DFT results

Σ27 (115)[1-10] symmetric tilt grain boundary in rock-salt MgO by DFT (PBEsol) (remark: from thin grains and few k-points, so it can be tenths of an eV off; the two grains' band edges are offset, which narrows the gap) -> calculated E_g 3.27 eV
carbon [Fd-3m], in shear on (111) along [11-2], other stresses relaxed by r2SCAN meta-GGA (remark: on a coarse k-mesh that may miss the band edges) -> E_g at the highest stress reached with r2SCAN 0.00 eV
aluminum nitride [P6_3mc], periodically ordered alloy containing 1 Sb_N per 8 N lattice sites, wurtzite structure, neutral Al8N7Sb cell of symmetry P3m1, in tension along [0001], other stresses relaxed by HSE06 on r²SCAN geometries (remark: on a coarse k-mesh that may miss the band edges) -> band gap at the r2SCAN peak stress (highest occupied to lowest unoccupied level, zero if the solute adds carriers) 1.02 eV
[1-10] asymmetric tilt Σ3 (11-1)/(-1-15) GB of Ge (diamond structure) by HSE06 hybrid DFT (remark: from thin grains and few k-points, so it can be tenths of an eV off; may depend on the cell's size) -> calculated E_g 0.81 eV, E_HOMO − E_VBM,bulk -0.17 eV, lowest unoccupied level relative to the bulk CBM -0.07 eV
silicon carbide [P6_3mc], (0001) cleavage with H occupying interstitial sites on the fracture plane, 4H polytype, 12.2 H per nm² or 1 per primitive cell of the plane, neutral cell, cut between atomic planes 1.89 Å apart, with Si outermost on one side and C on the other by r2SCAN meta-GGA (remark: the guests by themselves already part the crystal; on a k-mesh that may miss the band edges) -> calculated energy gap E_g with the separation across the cleavage plane rigidly increased by 0.25 Å 1.34 eV, calculated energy gap E_g with the separation across the cleavage plane rigidly increased by 0.45 Å 1.38 eV, calculated energy gap E_g with the separation across the cleavage plane rigidly increased by 0.65 Å 1.40 eV, calculated energy gap E_g with the separation across the cleavage plane rigidly increased by 0.9 Å 1.41 eV, calculated energy gap E_g with the separation across the cleavage plane rigidly increased by 1.4 Å 1.42 eV, calculated energy gap E_g with the separation across the cleavage plane rigidly increased by 2.2 Å 1.41 eV
silicon [Fd-3m], periodically ordered alloy containing 1 B_Si per 16 Si lattice sites, neutral Si15B cell of symmetry F-43m, in tension along [111], other stresses relaxed by HSE06 on r²SCAN geometries (remark: on a coarse k-mesh that may miss the band edges) -> band gap at the r2SCAN peak stress (highest occupied to lowest unoccupied level, zero if the solute adds carriers) 0.00 eV
indium(III) phosphide [F-43m], periodically ordered alloy containing 1 C_In per 8 In lattice sites, neutral In7CP8 cell of symmetry F-43m, in shear on (111) along [11-2], other stresses relaxed by r2SCAN meta-GGA (remark: on a k-mesh that may miss the band edges) -> calculated band gap at 17.5% shear strain (highest occupied to lowest unoccupied level, zero if the dopant adds carriers) 0.00 eV, calculated band gap at 21% shear strain (highest occupied to lowest unoccupied level, zero if the dopant adds carriers) 0.00 eV, calculated band gap at 22.8% shear strain (highest occupied to lowest unoccupied level, zero if the dopant adds carriers) 0.00 eV, calculated band gap at 24.5% shear strain (highest occupied to lowest unoccupied level, zero if the dopant adds carriers) 0.00 eV
Ga2O3 [C2/m], β-gallia-type structure, axes b < c < a, β = 104°, in biaxial tension in (001), equal strains in the plane, free along its normal by r2SCAN meta-GGA (remark: on a k-mesh that may miss the band edges) -> calculated bandgap under a biaxial strain of 0% 2.96 eV, calculated bandgap under a biaxial strain of 0.8% 2.85 eV, calculated bandgap under a biaxial strain of 2% 2.64 eV, calculated bandgap under a biaxial strain of 4% 2.27 eV
free-standing monolayer 1T-SnS2 by dielectric-dependent range-separated hybrid r²SCAN -> calculated E_g 3.58 eV
antimony tritelluride [R-3m], cleavage along the (0001) plane, tetradymite structure, cut between atomic planes 2.98 Å apart, with Te outermost on both sides by r²SCAN+rVV10 (remark: on a k-mesh that may miss the band edges) -> calculated energy gap E_g with the separation across the cleavage plane rigidly increased by 1.05 Å 0.50 eV, calculated energy gap E_g with the separation across the cleavage plane rigidly increased by 1.4 Å 0.52 eV, calculated energy gap E_g with the separation across the cleavage plane rigidly increased by 1.9 Å 0.54 eV, calculated energy gap E_g with the separation across the cleavage plane rigidly increased by 2.6 Å 0.56 eV, calculated energy gap E_g with the separation across the cleavage plane rigidly increased by 3.6 Å 0.57 eV
gallium(III) nitride [P6_3mc], periodically ordered alloy containing 1 Al_Ga per 2 Ga lattice sites, wurtzite structure, neutral GaAlN2 cell of symmetry P3m1, Al fills whole (0001) planes, in shear on (10-10) along [-12-10], other stresses relaxed by r2SCAN meta-GGA (remark: on a k-mesh that may miss the band edges) -> calculated band gap at 0% shear strain (highest occupied to lowest unoccupied level, zero if the dopant adds carriers) 3.38 eV, calculated band gap at 1.4% shear strain (highest occupied to lowest unoccupied level, zero if the dopant adds carriers) 3.33 eV, calculated band gap at 3.5% shear strain (highest occupied to lowest unoccupied level, zero if the dopant adds carriers) 3.26 eV, calculated band gap at 7% shear strain (highest occupied to lowest unoccupied level, zero if the dopant adds carriers) 3.12 eV, calculated band gap at 10.5% shear strain (highest occupied to lowest unoccupied level, zero if the dopant adds carriers) 2.97 eV, calculated band gap at 14% shear strain (highest occupied to lowest unoccupied level, zero if the dopant adds carriers) 2.83 eV
symmetric [1-10] tilt grain boundary on the (111) plane in rutile SnO2 by HSE06 hybrid DFT (remark: from thin grains and few k-points, so it can be tenths of an eV off) -> calculated E_g 2.85 eV, E_HOMO − E_VBM,bulk -0.02 eV, lowest unoccupied level relative to the bulk CBM -0.10 eV